{"compound": "Be2(SO4)F2", "space_group": "I-42d, No. 122", "method": "r2SCAN", "optical dielectric constant calculated with r2SCAN": 2.10}
{"compound": "ZrHg2GeTe", "space_group": "P4/nmm, No. 129", "method": "r2SCAN", "total magnetic moment per atom [μB/atom]": 0.00}
{"compound": "Heusler ErPd2Sn", "method": "PBE", "remark": "4f moments left out", "total magnetic moment per atom [μB/atom]": 0.00}
{"compound": "molybdenum trifluoride", "space_group": "R-3c, No. 167", "method": "r2SCAN with spin-orbit coupling", "canting angle [deg]": 3.29, "weak ferromagnetic moment per magnetic atom [Bohr magnetons]": 0.162}
{"compound": "InAsF6", "space_group": "R-3m, No. 166", "method": "r2SCAN", "total magnetic moment per atom [μB/atom]": 0.00}
{"compound": "ordered Ba0.5Sr0.5S2", "space_group": "C2, No. 5", "method": "r2SCAN", "mass per unit volume [g/cm^3]": 3.53, "E_hull (compound itself excluded from the hull) [meV per atom]": 35, "cohesive energy per atom [eV/atom]": 4.25}
{"compound": "MgNi2O3", "space_group": "I4/mmm", "method": "r2SCAN", "cell volume per atom [Å³/atom]": 9.1}
{"compound": "Li6CuO2(O2)4", "space_group": "Cm", "method": "PBE", "site magnetic moment (max.) [Bohr magnetons]": 0.34, "volume magnetization μ0M [T]": 0.08, "unsigned degree of spin polarisation at EF [%]": 25, "energetic preference for ferromagnetism over the lowest-lying alternative ordering [meV per magnetic atom]": -1}
{"compound": "Mn2TlAsTe", "space_group": "P4/nmm, No. 129", "method": "r2SCAN+rVV10", "mass per unit volume [g/cm^3]": 6.75, "E_hull (compound itself excluded from the hull) [meV per atom]": 27, "cohesive energy per atom [eV/atom]": 3.36}
{"compound": "CaGdCu2Ge2", "space_group": "P-3m1, No. 164", "method": "r2SCAN", "B0 [GPa]": 74}
{"compound": "CsFe2F5", "space_group": "I4/mmm, No. 139", "method": "r2SCAN+U", "mass per unit volume [g/cm^3]": 3.64, "E_hull (compound itself excluded from the hull) [meV per atom]": 211}
{"compound": "Ti4Be4Al", "space_group": "Immm, No. 71", "method": "r2SCAN", "site magnetic moment (max.) [Bohr magnetons]": 0.40, "volume magnetization μ0M [T]": 0.13, "unsigned degree of spin polarisation at EF [%]": 8, "energetic preference for ferromagnetism over the lowest-lying alternative ordering [meV per magnetic atom]": 0.1}
{"compound": "CaS2O6", "space_group": "P21/c, No. 14", "method": "HSE06", "calculated band gap [eV]": 7.48}
{"compound": "K2PtAs2", "space_group": "Cmcm, No. 63", "method": "PBE", "cell volume per atom [Å³/atom]": 31.3}
{"compound": "CsCl-type VMn", "method": "r2SCAN+rVV10", "site magnetic moment (max.) [Bohr magnetons]": 2.50, "volume magnetization μ0M [T]": 0.09, "unsigned degree of spin polarisation at EF [%]": 10}
{"compound": "NdYO3", "space_group": "Cmc21, No. 36", "method": "r2SCAN", "remark": "4f moments left out", "total magnetic moment per atom [μB/atom]": 0.00}